{"compound": "reaction NiCp2(g) + 4 SiH2I2(g) → NiSi2(s) + 2 CpH(g) + 2 SiI4(g) + 3 H2(g)", "method": "optB88-vdW//rev-vdW-DF2", "remark": "this method missed its lab check, putting depositions too far uphill", "electronic reaction energy [eV]": -2.05, "reaction free energy with each gas at 1 bar (200 °C) [eV]": -2.74, "reaction free energy with each gas at 1 bar (300 °C) [eV]": -2.89, "reaction free energy with each gas at 1 bar (400 °C) [eV]": -3.04}
{"compound": "reaction 3 IrCp(CO)2(g) + 5/2 Si2H6(g) → Ir3Si5(s) + 3 CpH(g) + 6 CO(g) + 6 H2(g)", "method": "RPBE//rev-vdW-DF2", "remark": "this method missed its lab check, putting depositions too far uphill", "electronic reaction energy [eV]": -1.41, "reaction free energy with each gas at 1 bar (200 °C) [eV]": -7.17, "reaction free energy with each gas at 1 bar (300 °C) [eV]": -8.28, "reaction free energy with each gas at 1 bar (400 °C) [eV]": -9.39}
{"compound": "reaction consuming 2 Ru(CO)4(g) and 3 SiH3N(CH3)2(g) and releasing 3 CH3NCH2(g), 8 CO(g) and 6 H2(g) per Ru2Si3(s) formed", "method": "rev-vdW-DF2", "remark": "this method missed its lab check, putting depositions too far uphill", "electronic reaction energy [eV]": 4.81, "reaction free energy with each gas at 1 bar (200 °C) [eV]": -3.50, "reaction free energy with each gas at 1 bar (300 °C) [eV]": -5.01, "reaction free energy with each gas at 1 bar (400 °C) [eV]": -6.51}
{"compound": "reaction ScCp3(g) + 6 Al(CH3)3(g) → Al3Sc(s) + 3 AlCp(g) + 18 CH3(g)", "method": "rev-vdW-DF2", "remark": "this method missed its lab check, putting depositions too far uphill", "electronic reaction energy [eV]": 35.79, "reaction free energy with each gas at 1 bar (200 °C) [eV]": 25.18, "reaction free energy with each gas at 1 bar (300 °C) [eV]": 23.31, "reaction free energy with each gas at 1 bar (400 °C) [eV]": 21.47}
{"compound": "the reaction 2 MoOF4(g) + B2H6(g) → Mo(s) + MoO2F2(g) + 2 BF3(g) + 3 H2(g)", "method": "r2SCAN+rVV10//rev-vdW-DF2", "remark": "this method missed its lab check, putting depositions too far uphill", "electronic reaction energy [eV]": -4.17, "reaction free energy with each gas at 1 bar (200 °C) [eV]": -6.21, "reaction free energy with each gas at 1 bar (300 °C) [eV]": -6.57, "reaction free energy with each gas at 1 bar (400 °C) [eV]": -6.93}
{"compound": "reaction Co(CO)4(g) → Co(s) + 2 C(s) + 2 CO2(g)", "method": "rev-vdW-DF2", "remark": "this method missed its lab check, putting depositions too far uphill", "electronic reaction energy [eV]": -2.71, "reaction free energy with each gas at 1 bar (200 °C) [eV]": -2.78, "reaction free energy with each gas at 1 bar (300 °C) [eV]": -2.80, "reaction free energy with each gas at 1 bar (400 °C) [eV]": -2.82}
{"compound": "reaction Rh(C2H4)2(acac)(g) + 1/2 CH3CH2OH(g) → Rh(s) + 3/2 CH2CO(g) + 2 C2H4(g) + C2H2(g) + CO(g) + 5/2 H2(g)", "system": "acac: acetylacetonate", "method": "r2SCAN+rVV10//rev-vdW-DF2", "remark": "this method missed its lab check, putting depositions too far uphill", "electronic reaction energy [eV]": 7.58, "reaction free energy with each gas at 1 bar (200 °C) [eV]": 2.03, "reaction free energy with each gas at 1 bar (300 °C) [eV]": 1.07, "reaction free energy with each gas at 1 bar (400 °C) [eV]": 0.10}
{"compound": "reaction Rh(acac)(CO)2(g) + 1/2 [Al(N(CH3)2)3]2(g) → RhAl(s) + CH3CCC(CH3)O(g) + 1/2 HN(CH3)2(g) + 5/2 CH3NCH2(g) + 2 CO(g) + 1/2 H2(g) + H2O(g)", "system": "acac: acetylacetonate", "method": "RPBE//rev-vdW-DF2", "remark": "this method missed its lab check, putting depositions too far uphill", "electronic reaction energy [eV]": 4.16, "reaction free energy with each gas at 1 bar (200 °C) [eV]": -1.08, "reaction free energy with each gas at 1 bar (300 °C) [eV]": -2.06, "reaction free energy with each gas at 1 bar (400 °C) [eV]": -3.03}
{"compound": "reaction Ru(tmm)(CO)3(g) + 1/4 chd(g) → Ru(s) + 2/3 C6H6(g) + CH3CCH(g) + 3/2 CO2(g)", "system": "chd: 1,3-cyclohexadiene, tmm: trimethylenemethane", "method": "r2SCAN+rVV10//rev-vdW-DF2", "remark": "this method missed its lab check, putting depositions too far uphill", "electronic reaction energy [eV]": 0.25, "reaction free energy with each gas at 1 bar (200 °C) [eV]": -1.02, "reaction free energy with each gas at 1 bar (300 °C) [eV]": -1.27, "reaction free energy with each gas at 1 bar (400 °C) [eV]": -1.51}
{"compound": "reaction 3 Rh(C2H4)2Cp(g) + 4 SiH4(g) → Rh3Si4(s) + 3 CpH(g) + 6 C2H4(g) + 13/2 H2(g)", "method": "RPBE//rev-vdW-DF2", "remark": "this method missed its lab check, putting depositions too far uphill", "electronic reaction energy [eV]": -4.84, "reaction free energy with each gas at 1 bar (200 °C) [eV]": -10.56, "reaction free energy with each gas at 1 bar (300 °C) [eV]": -11.68, "reaction free energy with each gas at 1 bar (400 °C) [eV]": -12.80}
{"compound": "the reaction NbH3Cp2(g) + 8 SiH3Cl(g) → NbSi2(s) + 2 cyclo[CH(SiH3)CHCHCHCH](g) + 4 SiCl2(g) + 21/2 H2(g)", "method": "optB88-vdW//rev-vdW-DF2", "remark": "this method missed its lab check, putting depositions too far uphill", "electronic reaction energy [eV]": 4.83, "reaction free energy with each gas at 1 bar (200 °C) [eV]": -0.14, "reaction free energy with each gas at 1 bar (300 °C) [eV]": -1.06, "reaction free energy with each gas at 1 bar (400 °C) [eV]": -2.00}
{"compound": "reaction Pt(CH3)2(cod)(g) + SiH2I2(g) → PtSi(s) + 4 C2H2(g) + 3 H2(g) + 2 CH3(g) + 2 I(g)", "system": "cod: 1,5-cyclooctadiene", "method": "rev-vdW-DF2", "remark": "this method missed its lab check, putting depositions too far uphill", "electronic reaction energy [eV]": 15.10, "reaction free energy with each gas at 1 bar (200 °C) [eV]": 7.78, "reaction free energy with each gas at 1 bar (300 °C) [eV]": 6.47, "reaction free energy with each gas at 1 bar (400 °C) [eV]": 5.16}